DFT results

| formula | space group | theory | formation enthalpy [eV per atom] |
|---|---|---|---|
| Zr4In5Ga2 | P2/m | r2SCAN meta-GGA | -0.43 |
| SrBi | P4/mmm | r2SCAN+rVV10 | -0.94 |
| V4AlC2As | P-6m2 | r2SCAN meta-GGA | -0.58 |
| K2IrO4 | C2/m | r2SCAN meta-GGA | -1.28 |